DFT results

| Formula | Symmetry | Method | Result |
|---|---|---|---|
| SrMg5 | P6/mmm | AM05 | volume per atom 27.5 Å³ per atom |
| NaO₃ | Imm2, no. 44 | PBEsol | lowest q = 0 optical phonon frequency ν_opt (minus sign if imaginary) 162.8 1/cm |